Calculated properties

r²SCAN run on BiInO3 in I4/m finished: enthalpy of formation = -1.41 eV/atom